First-principles data

NaGaH4 (Cmcm) by DFT (r2SCAN) => r.m.s. amplitude of vibration of hydrogen parallel to the a axis at 298 K 0.265 Å, root mean square displacement (RMSD) of H along the crystallographic b axis at 298 K 0.221 Å, root-mean-square displacement of hydrogen along the c axis at 298 K 0.262 Å
MnGa2S4 (C2/c) by DFT (r2SCAN) => r.m.s. amplitude of vibration of manganese parallel to the a axis at 298 K 0.127 Å, root mean square displacement (RMSD) of Mn along the crystallographic b axis at 298 K 0.118 Å, root-mean-square displacement of manganese along the c axis at 298 K 0.114 Å, r.m.s. amplitude of vibration of gallium parallel to the a axis at 298 K 0.101 Å, root mean square displacement (RMSD) of Ga along the crystallographic b axis at 298 K 0.094 Å, root-mean-square displacement of gallium along the c axis at 298 K 0.092 Å
Ba2ZnSc(BO3)3 (P-1) by DFT (r2SCAN) => r.m.s. amplitude of vibration of scandium parallel to the a axis at 298 K 0.078 Å, root mean square displacement (RMSD) of Sc along the crystallographic b axis at 298 K 0.074 Å, root-mean-square displacement of scandium along the c axis at 298 K 0.069 Å, r.m.s. amplitude of vibration of boron parallel to the a axis at 298 K 0.083 Å, root mean square displacement (RMSD) of B along the crystallographic b axis at 298 K 0.083 Å, root-mean-square displacement of boron along the c axis at 298 K 0.079 Å
NaEr(PO4)F (C2/m) by DFT (r2SCAN) => r.m.s. amplitude of vibration of phosphorus parallel to the a axis at 298 K 0.063 Å, root mean square displacement (RMSD) of P along the crystallographic b axis at 298 K 0.065 Å, root-mean-square displacement of phosphorus along the c axis at 298 K 0.058 Å, r.m.s. amplitude of vibration of oxygen parallel to the a axis at 298 K 0.093 Å, root mean square displacement (RMSD) of O along the crystallographic b axis at 298 K 0.100 Å, root-mean-square displacement of oxygen along the c axis at 298 K 0.085 Å
BaCa3Te4 (P6_3/mmc) by r2SCAN+rVV10 => root-mean-square displacement of barium along the c axis at 298 K 0.111 Å, r.m.s. amplitude of thermal vibration of Ba transverse to the c-axis at T = 298 K 0.104 Å, root-mean-square displacement of calcium along the c axis at 298 K 0.110 Å, r.m.s. amplitude of thermal vibration of Ca transverse to the c-axis at T = 298 K 0.110 Å, root-mean-square displacement of tellurium along the c axis at 298 K 0.101 Å, r.m.s. amplitude of thermal vibration of Te transverse to the c-axis at T = 298 K 0.104 Å
MoSi2-type Ti2Pd by DFT (r2SCAN) => root-mean-square displacement of titanium along the c axis at 298 K 0.072 Å, r.m.s. amplitude of thermal vibration of Ti transverse to the c-axis at T = 298 K 0.068 Å, root-mean-square displacement of palladium along the c axis at 298 K 0.085 Å, r.m.s. amplitude of thermal vibration of Pd transverse to the c-axis at T = 298 K 0.088 Å
CrSnF4 (C2/c) by r2SCAN+U => r.m.s. amplitude of vibration of fluorine parallel to the a axis at 298 K 0.144 Å, root mean square displacement (RMSD) of F along the crystallographic b axis at 298 K 0.135 Å, root-mean-square displacement of fluorine along the c axis at 298 K 0.131 Å
hR24-WB3 by DFT (r2SCAN) => root-mean-square displacement of tungsten along the c axis at 298 K 0.041 Å, r.m.s. amplitude of thermal vibration of W transverse to the c-axis at T = 298 K 0.040 Å, root-mean-square displacement of boron along the c axis at 298 K 0.063 Å, r.m.s. amplitude of thermal vibration of B transverse to the c-axis at T = 298 K 0.054 Å